{"compound": "La4Au3Zn", "space_group": "Pmm2", "method": "SevenNet-0 (machine-learned potential)", "VRH shear modulus G [GPa]": 8.90, "E_Hill [GPa]": 25.35, "Voigt-Reuss-Hill Poisson ratio ν_VRH": 0.425, "longitudinal acoustic velocity (polycrystalline average) [km s⁻¹]": 2.756, "S-wave velocity of the polycrystalline material [km s⁻¹]": 0.997, "Debye temperature derived from elastic moduli [K]": 110.9}
{"compound": "BaPb3O4", "space_group": "P-62c", "method": "MACE-MPA-0 (machine-learned potential)", "VRH shear modulus G [GPa]": 12.68, "E_Hill [GPa]": 32.02, "c11 [GPa]": 29.77, "c12 [GPa]": 15.73, "c13 [GPa]": 10.65, "c33 [GPa]": 82.76}
{"compound": "monoclinic ZrSnS2Se2", "space_group": "No. 8", "method": "PET-MAD-S 1.6 (machine-learned potential)", "VRH shear modulus G [GPa]": 23.16, "E_Hill [GPa]": 58.14, "Voigt-Reuss-Hill Poisson ratio ν_VRH": 0.255, "longitudinal acoustic velocity (polycrystalline average) [km s⁻¹]": 3.877, "S-wave velocity of the polycrystalline material [km s⁻¹]": 2.222, "Debye temperature derived from elastic moduli [K]": 249.7}
{"compound": "CoPt2Cu", "space_group": "P4/mmm", "method": "EAM (force field)", "VRH shear modulus G [GPa]": 59.67, "E_Hill [GPa]": 163.8, "c11 [GPa]": 311.5, "c12 [GPa]": 147.8, "c13 [GPa]": 193.2, "c33 [GPa]": 239.2}
{"compound": "monoclinic Bi2InS4Cl", "space_group": "No. 12", "method": "r2SCAN", "VRH shear modulus G [GPa]": 18.68, "E_Hill [GPa]": 46.36, "Voigt-Reuss-Hill Poisson ratio ν_VRH": 0.240, "longitudinal acoustic velocity (polycrystalline average) [km s⁻¹]": 3.024, "S-wave velocity of the polycrystalline material [km s⁻¹]": 1.767}
{"compound": "hexagonal CsY2TlTe4", "space_group": "No. 187", "method": "PET-MAD-S 1.6 (machine-learned potential)", "VRH shear modulus G [GPa]": 17.22, "E_Hill [GPa]": 43.26, "c11 [GPa]": 51.65, "c12 [GPa]": 16.70, "c13 [GPa]": 18.90, "c33 [GPa]": 54.21}
{"compound": "monoclinic AuAg2Te2", "space_group": "No. 12", "method": "PET-OMat-S (machine-learned potential)", "VRH shear modulus G [GPa]": 9.71, "E_Hill [GPa]": 26.41, "Voigt-Reuss-Hill Poisson ratio ν_VRH": 0.360, "longitudinal acoustic velocity (polycrystalline average) [km s⁻¹]": 2.254, "S-wave velocity of the polycrystalline material [km s⁻¹]": 1.053, "Debye temperature derived from elastic moduli [K]": 120.2}
{"compound": "tetragonal MnNi5In4", "space_group": "No. 123", "method": "PET-OMat-S (machine-learned potential)", "VRH shear modulus G [GPa]": 40.60, "E_Hill [GPa]": 109.2, "c11 [GPa]": 143.0, "c12 [GPa]": 106.2, "c13 [GPa]": 102.5, "c33 [GPa]": 147.1}
{"compound": "monoclinic Cr3Pb3STe5", "space_group": "No. 8", "method": "PET-OMat-S (machine-learned potential)", "VRH shear modulus G [GPa]": 13.31, "E_Hill [GPa]": 34.72, "Voigt-Reuss-Hill Poisson ratio ν_VRH": 0.304, "longitudinal acoustic velocity (polycrystalline average) [km s⁻¹]": 2.594, "S-wave velocity of the polycrystalline material [km s⁻¹]": 1.375, "Debye temperature derived from elastic moduli [K]": 149.8}
{"compound": "TaMn2AlB4", "space_group": "Pmmm", "method": "MACE-MPA-0 (machine-learned potential)", "VRH shear modulus G [GPa]": 139.4, "E_Hill [GPa]": 345.5, "Voigt-Reuss-Hill Poisson ratio ν_VRH": 0.239, "longitudinal acoustic velocity (polycrystalline average) [km s⁻¹]": 7.088, "S-wave velocity of the polycrystalline material [km s⁻¹]": 4.149, "Debye temperature derived from elastic moduli [K]": 652.4}
{"compound": "orthorhombic TaMoSi", "space_group": "No. 62", "method": "PET-OMat-S (machine-learned potential)", "VRH shear modulus G [GPa]": 100.6, "E_Hill [GPa]": 261.8, "Voigt-Reuss-Hill Poisson ratio ν_VRH": 0.301, "longitudinal acoustic velocity (polycrystalline average) [km s⁻¹]": 5.702, "S-wave velocity of the polycrystalline material [km s⁻¹]": 3.040, "Debye temperature derived from elastic moduli [K]": 405.5}
{"compound": "cubic Cs2NaYbI6", "space_group": "No. 225", "method": "SevenNet-0 (machine-learned potential)", "VRH shear modulus G [GPa]": 2.98, "E_Hill [GPa]": 8.15, "c11 [GPa]": 17.76, "c12 [GPa]": 6.76, "c44 [GPa]": 1.92, "Voigt-Reuss-Hill Poisson ratio ν_VRH": 0.370}
{"compound": "rhombohedral Mg3CdO4", "space_group": "No. 166", "method": "MACE-MPA-0 (machine-learned potential)", "VRH shear modulus G [GPa]": 82.59, "E_Hill [GPa]": 208.0, "c11 [GPa]": 262.7, "c12 [GPa]": 85.15, "c13 [GPa]": 78.83, "c33 [GPa]": 285.3}
{"compound": "orthorhombic Ti3Nb2VGeSi2", "space_group": "No. 38", "method": "PET-MAD-S 1.6 (machine-learned potential)", "VRH shear modulus G [GPa]": 86.27, "E_Hill [GPa]": 219.9, "Voigt-Reuss-Hill Poisson ratio ν_VRH": 0.274, "longitudinal acoustic velocity (polycrystalline average) [km s⁻¹]": 6.804, "S-wave velocity of the polycrystalline material [km s⁻¹]": 3.795, "Debye temperature derived from elastic moduli [K]": 502.6}
{"compound": "orthorhombic CuAlSnSe4", "space_group": "No. 74", "method": "PET-OMat-S (machine-learned potential)", "VRH shear modulus G [GPa]": 28.60, "E_Hill [GPa]": 74.29, "Voigt-Reuss-Hill Poisson ratio ν_VRH": 0.299, "longitudinal acoustic velocity (polycrystalline average) [km s⁻¹]": 4.282, "S-wave velocity of the polycrystalline material [km s⁻¹]": 2.293, "Debye temperature derived from elastic moduli [K]": 268.5}
{"compound": "monoclinic AgGa2S3Cl", "space_group": "No. 8", "method": "PET-MAD-S 1.6 (machine-learned potential)", "VRH shear modulus G [GPa]": 15.96, "E_Hill [GPa]": 41.22, "Voigt-Reuss-Hill Poisson ratio ν_VRH": 0.291, "longitudinal acoustic velocity (polycrystalline average) [km s⁻¹]": 3.761, "S-wave velocity of the polycrystalline material [km s⁻¹]": 2.042, "Debye temperature derived from elastic moduli [K]": 236.9}
{"compound": "trigonal Mg2PbF6", "space_group": "No. 162", "method": "PET-MAD-S 1.6 (machine-learned potential)", "VRH shear modulus G [GPa]": 38.25, "E_Hill [GPa]": 98.03, "c11 [GPa]": 120.1, "c12 [GPa]": 55.12, "c13 [GPa]": 48.10, "c33 [GPa]": 130.0}
{"compound": "cubic Hf7Te", "space_group": "No. 225", "method": "MACE-MPA-0 (machine-learned potential)", "VRH shear modulus G [GPa]": 33.01, "E_Hill [GPa]": 89.65, "c11 [GPa]": 123.4, "c12 [GPa]": 95.89, "c44 [GPa]": 58.54, "Voigt-Reuss-Hill Poisson ratio ν_VRH": 0.358}
{"compound": "orthorhombic Y2CrTeO8", "space_group": "No. 65", "method": "PET-OMat-S (machine-learned potential)", "VRH shear modulus G [GPa]": 61.31, "E_Hill [GPa]": 161.6, "Voigt-Reuss-Hill Poisson ratio ν_VRH": 0.318, "longitudinal acoustic velocity (polycrystalline average) [km s⁻¹]": 6.688, "S-wave velocity of the polycrystalline material [km s⁻¹]": 3.454, "Debye temperature derived from elastic moduli [K]": 488.7}
{"compound": "CoAuAg4Sn6", "space_group": "P-3m1", "method": "MACE-MPA-0 (machine-learned potential)", "VRH shear modulus G [GPa]": 14.45, "E_Hill [GPa]": 40.13, "c11 [GPa]": 75.20, "c12 [GPa]": 60.29, "c13 [GPa]": 44.07, "c33 [GPa]": 91.95}
{"compound": "orthorhombic Ni3Cu", "space_group": "No. 59", "method": "MACE-MPA-0 (machine-learned potential)", "VRH shear modulus G [GPa]": 70.84, "E_Hill [GPa]": 185.7, "Voigt-Reuss-Hill Poisson ratio ν_VRH": 0.311, "longitudinal acoustic velocity (polycrystalline average) [km s⁻¹]": 5.384, "S-wave velocity of the polycrystalline material [km s⁻¹]": 2.821, "Debye temperature derived from elastic moduli [K]": 420.2}
{"compound": "rhombohedral Mg2Hg2STe3", "space_group": "No. 160", "method": "SevenNet-l3i5 (machine-learned potential)", "VRH shear modulus G [GPa]": 12.46, "E_Hill [GPa]": 33.26, "c11 [GPa]": 54.14, "c12 [GPa]": 26.34, "c13 [GPa]": 21.30, "c33 [GPa]": 56.63}
{"compound": "trigonal CuRhF6", "space_group": "No. 163", "method": "MACE-MPA-0 (machine-learned potential)", "VRH shear modulus G [GPa]": 23.50, "E_Hill [GPa]": 57.59, "c11 [GPa]": 59.34, "c12 [GPa]": 13.17, "c13 [GPa]": 22.82, "c33 [GPa]": 86.77}
{"compound": "trigonal Rb3ClBr2", "space_group": "No. 164", "system": "constrained to the Cs3ClBr2 lattice", "method": "LDA", "VRH shear modulus G [GPa]": 7.05, "E_Hill [GPa]": 16.96, "c11 [GPa]": 18.30, "c12 [GPa]": 4.46, "c13 [GPa]": 5.69}
{"compound": "tetragonal Na2BrI", "space_group": "No. 123", "method": "PET-OMat-S (machine-learned potential)", "VRH shear modulus G [GPa]": 9.10, "E_Hill [GPa]": 22.58, "c11 [GPa]": 26.65, "c12 [GPa]": 10.26, "c13 [GPa]": 6.58, "c33 [GPa]": 30.71}
{"compound": "InGaB2P4", "space_group": "P1", "method": "PET-OMat-S (machine-learned potential)", "VRH shear modulus G [GPa]": 56.84, "E_Hill [GPa]": 143.1, "highest zone-center phonon frequency of the computed cell [1/cm]": 638.0, "energy relative to the Amm2 ordering [meV/atom]": -5.273, "Voigt-Reuss-Hill Poisson ratio ν_VRH": 0.259, "empirical Vickers hardness estimate [GPa]": 8.583}
{"compound": "tetragonal Ni5CdAs", "space_group": "No. 123", "method": "PET-OMat-S (machine-learned potential)", "VRH shear modulus G [GPa]": 47.67, "E_Hill [GPa]": 129.4, "c11 [GPa]": 189.3, "c12 [GPa]": 133.5, "c13 [GPa]": 129.6, "c33 [GPa]": 199.2}
{"compound": "trigonal SrNiPdSi", "space_group": "No. 164", "method": "PET-OMat-S (machine-learned potential)", "VRH shear modulus G [GPa]": 23.63, "E_Hill [GPa]": 63.78, "energy difference ΔE with respect to the R3m phase [meV/atom]": 1.10, "Voigt-Reuss-Hill Poisson ratio ν_VRH": 0.350, "longitudinal acoustic velocity (polycrystalline average) [km s⁻¹]": 4.191, "S-wave velocity of the polycrystalline material [km s⁻¹]": 2.015}
{"compound": "orthorhombic Ti2TaRh", "space_group": "No. 40", "method": "SevenNet-0 (machine-learned potential)", "VRH shear modulus G [GPa]": 29.97, "E_Hill [GPa]": 85.37, "Voigt-Reuss-Hill Poisson ratio ν_VRH": 0.424, "longitudinal acoustic velocity (polycrystalline average) [km s⁻¹]": 4.849, "S-wave velocity of the polycrystalline material [km s⁻¹]": 1.757, "Debye temperature derived from elastic moduli [K]": 234.6}
{"compound": "cubic TiTa3", "space_group": "No. 225", "method": "EAM (force field)", "VRH shear modulus G [GPa]": 59.41, "E_Hill [GPa]": 158.7, "c11 [GPa]": 208.1, "c12 [GPa]": 137.3, "c44 [GPa]": 84.01, "Voigt-Reuss-Hill Poisson ratio ν_VRH": 0.336}
{"compound": "rhombohedral Be2Zn5S4Se3", "space_group": "No. 160", "method": "PET-MAD-S 1.6 (machine-learned potential)", "VRH shear modulus G [GPa]": 37.48, "E_Hill [GPa]": 95.95, "c11 [GPa]": 126.8, "c12 [GPa]": 47.48, "c13 [GPa]": 39.51, "c33 [GPa]": 147.9}
{"compound": "rhombohedral CdScPS", "space_group": "No. 160", "system": "constrained to the CdInPS lattice", "method": "r2SCAN", "VRH shear modulus G [GPa]": 13.95, "E_Hill [GPa]": 39.01, "c11 [GPa]": 83.87, "c12 [GPa]": 52.24, "c13 [GPa]": 50.42}